| Compound | Symmetry | Functional | Result |
|---|---|---|---|
| Ba3Fe2IrO9 | P-3m1 | r2SCAN+U | absolute local spin moment on Fe including SOC 3.83 μB; absolute local spin moment on Ir including SOC 1.10 μB |
| L12 Pt₃Fe | Pm-3m | r2SCAN | absolute local spin moment on Fe including SOC 3.59 μB |
| tetragonal Pt₆Pd₂₃Sb | I4/mmm | r2SCAN | absolute local spin moment on Pd including SOC 0.14 μB; absolute local spin moment on Pt including SOC 0.14 μB; total spin magnetic moment with spin-orbit coupling 3.87 μB per formula unit |
| tetragonal UNa₃F₈ | I4/mmm | r2SCAN+U | absolute local spin moment on U including SOC 0.80 μB; total spin magnetic moment with spin-orbit coupling 0.93 μB per formula unit |